Co3Fe4, thin (001)-oriented layer, ≈10-Å-thick layer, film plane {100} in the underlying cubic frame by DFT (PBEsol) -> density of states within about 0.2 eV of the Fermi energy 1.101 states/eV per atom, spin polarisation near the Fermi level -72.58 %, maximum local spin moment 2.953 μB
GaZn2CuSr in Imm2, no. 44 by HSE06 hybrid DFT -> density of states within about 0.2 eV of the Fermi energy 0.426 states/eV per atom
ScTi5Co6 in Immm, (001) surface, 18.9 Å film by DFT (PBEsol) -> density of states within about 0.2 eV of the Fermi energy 0.906 states/eV per atom, maximum local spin moment 0.733 μB
Sn2NiLa6 in Fm-3m, no. 225 by r2SCAN meta-GGA -> density of states within about 0.2 eV of the Fermi energy 0.899 states/eV per atom
Ni5Ti3 in P4/mmm, no. 123 by vdW-DF3-opt2 -> density of states within about 0.2 eV of the Fermi energy 0.642 states/eV per atom
Pt3Sb2 in Ibam, no. 72 by rev-vdW-DF2 -> density of states within about 0.2 eV of the Fermi energy 0.308 states/eV per atom
Ti2Pd5 in C2/c, (001) surface, 10.6 Å film by HSE06 hybrid DFT -> density of states within about 0.2 eV of the Fermi energy 0.462 states/eV per atom
PtKF6, thin (11-20)-oriented layer, approx. thickness 7 Å, Cl instead of the outermost F by DFT (PBEsol) (remark: doubtful: the average over energy may be far from the value at the Fermi level itself, and can even change the other way) -> density of states within about 0.2 eV of the Fermi energy 0.700 states/eV per atom
GaCuMg4 in C2/c, no. 15, (001) slab, 9.5-Å-thick slab by DFT (PBEsol) -> density of states within about 0.2 eV of the Fermi energy 0.424 states/eV per atom
NbTa2 in P-3m1, no. 164, (10-10) slab, 12.0-Å-thick slab by SCAN -> density of states within about 0.2 eV of the Fermi energy 1.384 states/eV per atom
Al2PdTi3 in Cmmm, no. 65, (100) slab, 5.7-Å-thick slab by DFT (PBEsol) -> density of states within about 0.2 eV of the Fermi energy 1.246 states/eV per atom
Mg6Pt2Ag in P-3m1, (10-10) surface, 15.9 Å film by HSE12 -> density of states within about 0.2 eV of the Fermi energy 0.276 states/eV per atom
Zr2Hf3N4 in C2/m, no. 12, (110) slab, 12.1-Å-thick slab by HSE06 hybrid DFT -> density of states within about 0.2 eV of the Fermi energy 0.350 states/eV per atom
WTa2N3 in P-6m2, no. 187, (11-20) slab, 4.4-Å-thick slab by r2SCAN meta-GGA -> density of states within about 0.2 eV of the Fermi energy 0.805 states/eV per atom
CuMgBa in P4/nmm, no. 129, (101) slab, 7.8-Å-thick slab by vdW-DF-C09 -> density of states within about 0.2 eV of the Fermi energy 0.672 states/eV per atom
YZnRhGe2 in I-4m2, (100) surface, 8.0 Å film by DFT (PBEsol) -> density of states within about 0.2 eV of the Fermi energy 0.524 states/eV per atom
Ta4VMn5 in P4/mmm, (101) surface, 5.9 Å film by r2SCAN meta-GGA -> density of states within about 0.2 eV of the Fermi energy 0.706 states/eV per atom
Hf5Pd3 in P4/mmm, (110) surface, 11.4 Å film by HSE06 hybrid DFT -> density of states within about 0.2 eV of the Fermi energy 0.568 states/eV per atom
NiCoIr2, thin (100)-oriented layer, ≈7-Å-thick layer by HSE06 hybrid DFT -> density of states within about 0.2 eV of the Fermi energy 0.434 states/eV per atom, spin polarisation near the Fermi level -5.96 %, maximum local spin moment 2.229 μB
Ta2PtS6 in C2/m, no. 12, 2D slab, layer count 1 by SCAN+rVV10 -> density of states within about 0.2 eV of the Fermi energy 0.116 states/eV per atom
Pd2ZrLaSb2, thin (11-20)-oriented layer, approximately 9 Å thick, indexed in the ordered unit cell, with Gd on the outermost La sites by HSE06 hybrid DFT -> density of states within about 0.2 eV of the Fermi energy 0.193 states/eV per atom, spin polarisation near the Fermi level 85.90 %, maximum local spin moment 7.232 μB
Al5AgCo4 in P4/mmm, no. 123 by HISS -> density of states within about 0.2 eV of the Fermi energy 0.252 states/eV per atom
Sc2NO in C2/c, (001) surface, 8.9 Å film by r2SCAN+D3(BJ) -> density of states within about 0.2 eV of the Fermi energy 0.298 states/eV per atom
Ga2Co3Ge2 in Immm, no. 71 by SG4 -> density of states within about 0.2 eV of the Fermi energy 0.548 states/eV per atom